We ran MS-B86bl on HfGeN2O (No. 107) and found that its formation enthalpy is -1.1 eV per atom. When Sr2HfFeO6 (No. 225) is calculated with r²SCAN, the formation enthalpy is -2.9 eV per atom. We ran optPBE-vdW on BaMgCo5P2 (No. 123) (remark: doubtful: it includes the strain energy of another functional's geometry) and found that its formation enthalpy is -0.4 eV per atom. We ran LDA on Ti2VS2Se4 (No. 156) (remark: doubtful: it includes the strain energy of another functional's geometry) and found that its formation enthalpy is -1.0 eV per atom. When ordered Sn0.5Ge0.5Se2 (No. 112) is calculated with HSE (remark: doubtful: it includes the strain energy of another functional's geometry), the formation enthalpy is -0.3 eV per atom. We ran vdW-DF-C09 on Mg2HgZnSeTe3 (P1) (remark: doubtful: it includes the strain energy of another functional's geometry) and found that its formation enthalpy is -0.6 eV per atom. We ran GGA-PBEsol on Pt7Sb (No. 225) and found that its formation enthalpy is -0.1 eV per atom. We ran r2SCAN+D3(BJ) on CsMg3CdP3 (No. 25) and found that its formation enthalpy is -0.7 eV per atom. We ran HSE on Co3PtCu2 (No. 38) (remark: doubtful: it includes the strain energy of another functional's geometry) and found that its formation enthalpy is -0.1 eV per atom. When Sc3CrN4 (No. 13) is calculated with PET-OMat-S (machine-learned potential) (remark: not the ground state), the formation enthalpy is -1.6 eV per atom. We ran GGA-PBEsol on Tl2Ni3Se4 (No. 69) (remark: doubtful: it relaxed to a cell whose proportions differ from the given one's by over 8%) and found that its formation enthalpy is -0.3 eV per atom. We ran r²SCAN on Ir2Si (Fm-3m) and found that its formation enthalpy is -0.5 eV per atom.